Computed values

[HSE06] WZn2Ga (P4/mmm): ΔHf = 0.21 eV per atom
[r²SCAN-L] Zr3TiBi2P2 (P3m1): ΔHf = -0.96 eV per atom
[HSE06] CdZr2Al (P4/mmm) (remark: doubtful: it includes the strain energy of another functional's geometry): ΔHf = -0.35 eV per atom
[SG4] In3BPSb3 (R3m): ΔHf = 0.25 eV per atom
[r²SCAN+D3(BJ)] Ba2HfOS3 (Immm): ΔHf = -2.68 eV per atom
[HSE06+D3(BJ)] La2CCl2 (P-3m1): ΔHf = -1.60 eV per atom
[RPA@r²SCAN] PbSiO3 (Pm-3m): ΔHf = -2.02 eV per atom; vs measured: PbSiO3 (phase not stated): formation enthalpy -2.3749 eV/atom (298 K)
[r2SCAN] Ga3AlP3N (Pmm2): ΔHf = -0.54 eV per atom
[MACE-MPA-0 (machine-learned potential)] Mg2PdO4 (Cmmm): ΔHf = -1.91 eV per atom
[r2SCAN] BSiGeP (Cc): ΔHf = -0.11 eV per atom
[PBEsol] In2GaAsSb2 (I-4m2): ΔHf = -0.11 eV per atom
[PBEsol] Cu2TlAlS4 (I-4): ΔHf = -0.54 eV per atom
[PBEsol] Ti2GeN (R-3m): ΔHf = -1.28 eV per atom
[WC] Ca2PF (Pmmn): ΔHf = -2.34 eV per atom
[r2SCAN] Ti2Nb2Ru (R-3m): ΔHf = -0.23 eV per atom
[HSE06] La2AlSi2 (Immm): ΔHf = -0.73 eV per atom
[r²SCAN+D3(BJ)] Ba2MgCl6 (P-62m): ΔHf = -2.62 eV per atom
[r²SCAN+rVV10] TiZrSeTe3 (P3m1): ΔHf = -0.95 eV per atom
[PBEsol] In3AsS3 (Cm): ΔHf = -0.42 eV per atom
[LDA] PbHgS2 (P3m1): ΔHf = -0.31 eV per atom
[rVV10] Ti4CSb2P (P-3m1): ΔHf = -0.66 eV per atom
[WC] PbGeP2 (I-42d) (remark: doubtful: it includes the strain energy of another functional's geometry): ΔHf = 0.12 eV per atom
[r2SCAN] SnNb4Ge5 (R3m): ΔHf = 0.12 eV per atom
[SCAN] Zn2SnGeP4 (I-4) (remark: doubtful: it includes the strain energy of another functional's geometry): ΔHf = -0.23 eV per atom
[rVV10] ZnS2C2O6F6 (R-3): ΔHf = -1.48 eV per atom
[PET-MAD-S 1.6 (machine-learned potential)] CaLa2SnN (P4/mmm): ΔHf = -1.15 eV per atom
[PET-MAD-S 1.6 (machine-learned potential)] CaZn2Ga3 (P6/mmm): ΔHf = -0.21 eV per atom
[PET-OMAD-S (machine-learned potential)] Ca2MgH6 (P-3m1): ΔHf = -0.46 eV per atom
[PBEsol] KLiSe (P4/nmm): ΔHf = -1.22 eV per atom
[HSE06] AlGa3As2Sb2 (C2): ΔHf = -0.36 eV per atom
[PET-MAD-S 1.6 (machine-learned potential)] Pb4Se3Te (R-3m): ΔHf = -0.64 eV per atom
[HSE06] KLaSSe (R3m): ΔHf = -2.06 eV per atom